Crystal  System  Functional  Remark  log₁₀ of the reaction probability per gas-surface collision at 300 °C, without blocking by the layer
the reaction HCOOH* → HCOO* + H* on Mo(321) precovered with 3.0 (CH3)3CN per nm²  1.67 nm² cell  harmonic transition-state theory on rev-vdW-DF2  this method missed its lab check on clean surfaces' barriers; the layer has a lower arrangement that the search missed; counts from the reactant's rearranged layer; the search may have missed a lower arrangement of the layer; any barrier to entering the layer is left out  0.0
the reaction Ru(hfac)2(CO)2* → Ru(CF3C(O)CC(CF3)O)(hfac)(CO)2* + H* on Ru(0001) precovered with 5.0 H per nm²  1.59 nm² cell, hfac: hexafluoroacetylacetonate  harmonic transition-state theory on rev-vdW-DF2  this method missed its lab check on clean surfaces' barriers; the search may have missed a lower arrangement of the layer; any barrier to entering the layer is left out; may be too fast, as any rise to the separated fragments isn't counted  0.0
the reaction H2O2* → OOH* + H* on Ir(111) precovered with 3.1 acac per nm²  1.61 nm² cell, acac: acetylacetonate  harmonic transition-state theory on RPBE//rev-vdW-DF2  the layer has a lower arrangement that the search missed; the search may have missed a lower arrangement of the layer; any barrier to entering the layer is left out  -13.6
dissociation of adsorbed RhCl(CO)<sub>2</sub> into adsorbed Rh(CO)<sub>2</sub> and Cl on H-precovered Rh(211) (11.2 H atoms per nm²)  1.07 nm² of surface per periodic cell  harmonic transition-state theory on optB88-vdW//rev-vdW-DF2  the same calculation in rev-vdW-DF2 missed its lab check on clean surfaces' barriers; the barrier may be too high, as the path starts above the reactants' lowest state; any barrier to entering the layer is left out; may be too fast, as any rise to the separated fragments isn't counted  0.0
the reaction Ni(dmap)2* → Ni(CH3N(CH3)CHCH(CH3)O)(dmap)* + H* on Ni/Si-terminated NiSi(111) precovered with 3.9 CH3 per nm²  1.54 nm² cell, dmap: 1-dimethylamino-2-propoxide  harmonic transition-state theory on optB88-vdW//rev-vdW-DF2  the same calculation in rev-vdW-DF2 missed its lab check on clean surfaces' barriers; the layer rearranges into a higher form than its reference, and a lower one may exist; may be too fast, as any rise to the separated fragments isn't counted  0.0
dissociation of adsorbed SiH<sub>3</sub>CH<sub>3</sub> into adsorbed SiH<sub>2</sub>CH<sub>3</sub> and H on Br-covered, Si-terminated tetragonal MoSi<sub>2</sub>(112) (6.5 Br nm⁻²)  1.24 nm² of surface per periodic cell  harmonic transition-state theory on r2SCAN+rVV10//rev-vdW-DF2  the same calculation in rev-vdW-DF2 missed its lab check on clean surfaces' barriers; the layer has a lower arrangement that the search missed; the surface itself rearranges; the layer rearranges into a higher form than its reference, and a lower one may exist  -11.3
AlCl3* → AlCl2* + Cl* on Al/Co-terminated CoAl(110) with 6.6 preadsorbed CO per nm²  surface cell area 0.91 nm²  harmonic transition-state theory on rev-vdW-DF2  this method missed its lab check on clean surfaces' barriers; the saddle has no imaginary mode on a rigid slab; the layer rearranges into a higher form than its reference, and a lower one may exist; may be too fast, as any rise to the separated fragments isn't counted  -3.0